First-principles data

cubic Al4AsP3 [P-43m], neutral As-on-P antisite defect, supercell of 32 atoms
functional: HSE06@PBE
remark: doubtful
computed widest band gap in the vicinity of the Fermi level: 1.958 eV

GaAs [P-3m1], Si substituting for Ga, 1 in 18
functional: r2SCAN meta-GGA
remark: doubtful: it includes the strain energy of another functional's geometry
energy of substitution: 0.39 eV